DFT results

When the surface reaction CH3C(C)CHC(CH3)CHO(ads) + O(ads) → CH3C(C)CHC(CH3)CO(ads) + OH(ads) on Ru(0001) is calculated with optB88-vdW//rev-vdW-DF2 (remark: not checked against measurements), the reaction energy (each species adsorbed separately) is 0.10 eV.
When the reaction [CH3O3S]* + MoCl5 → Cl* + [CH3O3S]MoCl4* at a full inhibitor layer of methanesulfonic acid (bound by MeSO3H → CH3SO3* + ½ H2; 5.9 per nm²) on bare Mo(110) surface (A = 1.54 nm² per cell) is calculated with r2SCAN+rVV10 (remark: not checked against measurements), the reaction energy (from the separated reactants to the adsorbed products) is -0.66 eV.